rev-vdW-DF2 predicts that atomic B adsorbed on Si-terminated TaSi2(10-12) has a net Bader charge on the adsorbate of -1.74 e, a work function change on adsorption (one adsorbate per 1.53 nm²) of -0.09 eV and a highest harmonic wavenumber of the adsorbate of 623 cm-1.

rev-vdW-DF2 gives RuCl2* on Ru(0001) a net Bader charge on the adsorbate of -0.51 e, a work function change on adsorption (one adsorbate per 1.02 nm²) of -0.13 eV and a highest harmonic wavenumber of the adsorbate of 322 cm-1.

r2SCAN+rVV10 predicts that SiH2(NHtBu)2 adsorbed on amorphous Si3N4 with 4.3 NH2 and 4.3 NH per nm² (coverage 0.43 per nm², intact) (remark: one small patch, and a learned potential made the glass; the surface is metastable, as it has a lower form) has a net Bader charge on the adsorbate of -0.02 e and a vacuum level shift on adsorption of 0.11 eV.

rev-vdW-DF2 gives NO(ads) on O-precovered Ir(111) with an O areal density of 9.7 × 10^14 cm⁻² (surface cell area 1.03 nm²) (remark: the layer rearranges into a higher form than its reference, and a lower one may exist; the search may have missed a lower arrangement of the layer) a net Bader charge on the adsorbate of -0.11 e, a work function change on adsorption of -0.32 eV and a highest harmonic wavenumber of the adsorbate of 1857 cm-1.

r2SCAN+rVV10 predicts that SiMe2(NMe2)2 adsorbed on bare CoSi2(111), ending in a Si-Co-Si trilayer (non-dissociative adsorption, θ = 0.91 nm⁻²) has a net Bader charge on the adsorbate of -0.09 e and a work function change on adsorption of -2.29 eV.

rev-vdW-DF2 gives CHNH adsorbed on Si-terminated ZrSi2(021) (axes c < a < b) a net Bader charge on the adsorbate of -0.83 e, a work function change on adsorption (one adsorbate per 0.92 nm²) of -0.67 eV and a highest harmonic wavenumber of the adsorbate of 3334 cm-1.

rev-vdW-DF2 gives SiClN(CH3)2 adsorbed on Si-terminated hexagonal MoSi2(10-11) a net Bader charge on the adsorbate of -0.43 e, a work function change on adsorption (one adsorbate per 1.07 nm²) of -0.63 eV and a highest harmonic wavenumber of the adsorbate of 3029 cm-1.

rev-vdW-DF2 predicts that COH adsorbed on the Si-terminated Mo<sub>3</sub>Si(110) surface has a net Bader charge on the adsorbate of -0.80 e, a work function change on adsorption (one adsorbate per 1.35 nm²) of -0.12 eV and a highest harmonic wavenumber of the adsorbate of 3558 cm-1.

r2SCAN+rVV10 predicts that MeSO3H adsorbed on hydroxylated monoclinic HfO2(-111), with 2.3 terminal OH and 2.3 bridging OH per nm² (non-dissociative adsorption, θ = 0.76 nm⁻²) (remark: at best metastable, as a reacted form is lower in r2SCAN+rVV10) has a net Bader charge on the adsorbate of 0.02 e and a vacuum level shift on adsorption of -0.97 eV.

r2SCAN+rVV10 gives PH<sub>3</sub>/α-cristobalite SiO<sub>2</sub>(101) with 4.9 Si–CH<sub>3</sub> nm⁻² (non-dissociative adsorption, θ = 0.61 nm⁻²) a net Bader charge on the adsorbate of 0.00 e and a vacuum level shift on adsorption of 0.09 eV.

r2SCAN+rVV10 gives dicobalt hexacarbonyl tert-butylacetylene adsorbed on Si(100)-(2×1), with one Cl on each dimer atom (coverage 0.42 per nm², intact) a net Bader charge on the adsorbate of -0.01 e and a vacuum level shift on adsorption of 0.16 eV.

r2SCAN+rVV10 predicts that [Al(NMe2)3]2 adsorbed on hydroxylated α-Al2O3(0001), with 15.3 bridging OH per nm² (non-dissociative adsorption, θ = 0.73 nm⁻²) has a net Bader charge on the adsorbate of 0.01 e and a vacuum level shift on adsorption of 0.07 eV.